DFT results

Calculations on triclinic Fe1 Li1 Mo2 O8 (P-1) with r2SCAN + spin-orbit coupling yield an orbital moment of Fe with magnetisation in the [0.38 1 0.69] direction of 0.013 μ_B and an orbital moment of Fe with magnetisation in the [1 −0.16 0.48] direction of 0.013 μ_B. Calculations on mobile electrons in trigonal ordered Mg0.2Zn0.8Se (P3m1) with HSE06 + spin-orbit coupling yield a S at carrier concentration 1e+18 cm⁻³ and T = 600 K of -335 uV/K, a S at carrier concentration 1e+19 cm⁻³ and T = 600 K of -152 uV/K and a S at carrier concentration 1e+20 cm⁻³ and T = 600 K of -49 uV/K.